First-principles data

Compound	Symmetry	Case	Functional	Ionization potential [eV]
ZrGd2O5	C2/c, no. 15	(310) face	r²SCAN	5.52
Ga2BaTe2Se2	Cccm, no. 66	(011) face	r2SCAN+rVV10	5.73